formula  symmetry  experimental value  method  remark  result
Ti₃RuRh₂  P4/mmm  -  r2SCAN meta-GGA  doubtful: two programs disagree under PBEsol  refractive index n (λ = 589 nm) 3.897; Im(ñ) at 589 nm 2.426
MgCu₃  Pmmn  -  r2SCAN meta-GGA  doubtful  refractive index n (λ = 589 nm) 0.936
Bi₂Te₃  P2₁/m  Bi2Te3 (R-3m): refractive index = 9 (at 15000 nm)  r2SCAN meta-GGA  doubtful: two programs disagree under PBEsol  refractive index n (λ = 589 nm) 5.757
SrCoHgGa₂  P4/mmm  -  TM  doubtful  refractive index n (λ = 589 nm) 4.133